cubic Laves phase SrPd2 (Fd-3m); HSE06; calculated electronic band gap 0.00 eV
bismuth niobate (C2/c), -2% biaxial strain in the (001) plane; PBEsol; ΔE vs. the undeformed cell 6.627 meV/atom; mean in-plane stress σ∥ (positive = tensile) -4.262 GPa